With a mean-field microkinetic model on rev-vdW-DF2 (worse than guessing on published processes), we obtain for thermal ALD of Ni2Si on Ni-terminated δ-Ni2Si(100) (axes b < a < c) from Ni(tmeda)Cl2, then SiH3CH3 (doses: 10 Pa for 2 s then 100 Pa for 10 s, with 5 s purges, tmeda: tetramethylethylenediamine) (remark: this model missed its lab check; growth from the precursor alone may be false; the model has no sink for the precursor's carbon, so any that stays limits growth; some by-products' volatility is assumed; saturation is unsure, as dense layers rebuild the surface; by-products leave only because the model's crowding weakens their binding; self-limited growth, off the film's composition, with solid C favoured; the amount may depend on the film's assumed reach) a net growth per cycle (GPC) of Ni at 200 °C of 27 atoms/nm², a net growth per cycle (GPC) of Si at 200 °C of 54 atoms/nm², a net growth per cycle (GPC) of Ni at 300 °C of 29 atoms/nm² and a net growth per cycle (GPC) of Si at 300 °C of 58 atoms/nm². Calculations on thermal-mode ALD of NiSi, step 1 NiCl2, step 2 SiH3N(CH3)2, on the NiSi(111) growth surface with both Ni and Si in the terminating layer (doses: 10 Pa for 2 s then 100 Pa for 10 s, with 5 s purges) with a mean-field microkinetic model on rev-vdW-DF2 (worse than guessing on published processes) (remark: this model missed its lab check; growth from the precursor alone may be false; some by-products' volatility is assumed; saturation is unsure, as dense layers rebuild the surface; self-limited growth, off the film's composition, with solid C favoured; the amount may depend on the film's assumed reach; growth may be false, as a reactant would probably just condense) yield a net growth per cycle (GPC) of Ni at 200 °C of 17 atoms/nm² and a net growth per cycle (GPC) of Si at 200 °C of 35 atoms/nm². With a mean-field microkinetic model on rev-vdW-DF2 (worse than guessing on published processes), we obtain for thermal ABC-type ALD of NiSi2 (A = Ni(CH2CHCH2)2, B = SiCl4, C = H2) on Si-terminated NiSi2(111) (doses: 10 Pa for 2 s then 100 Pa for 10 s then 100 Pa for 10 s, with 5 s purges) (remark: this model missed its lab check; growth from the precursor alone may be false; the model has no sink for the precursor's carbon, so any that stays limits growth; saturation is unsure, as dense layers rebuild the surface; unlimited, CVD-like growth from an endless supply of gas, off the film's composition, with solid C favoured) a net growth per cycle (GPC) of Ni at 300 °C of 8.5 atoms/nm², a net growth per cycle (GPC) of Si at 300 °C of 0.012 atoms/nm², a net growth per cycle (GPC) of Ni at 400 °C of 800 atoms/nm² and a net growth per cycle (GPC) of Si at 400 °C of 0.38 atoms/nm².